Simulation summary

the aqueous oxidation of the Si-As bond of SiH2(OH)-AsH2 (a cluster model of arsenic-doped silicon) by H2O2 (stepwise oxidation mechanism, 3 additional explicit waters, etchant concentration 1 mol/L) was studied in ωB97M-V/SMD//B3LYP-D4 (remark: this method missed its lab check), where its ΔE‡_elec(gas) contribution to ΔG‡ (25 °C) equals 47.2 kJ mol⁻¹, its continuum solvation correction ΔΔG_solv to the free-energy barrier at 25 °C equals 3.4 kJ mol⁻¹, its zero-point vibrational energy (ZPVE) contribution to the Gibbs energy of activation at 25 °C equals -0.1 kJ mol⁻¹, its thermal enthalpy term ΔH‡_therm of the Gibbs energy of activation at 25 °C equals -3.8 kJ mol⁻¹ and its entropic contribution (−TΔS‡) to the Gibbs free energy of activation at 25 °C equals 57.4 kJ mol⁻¹.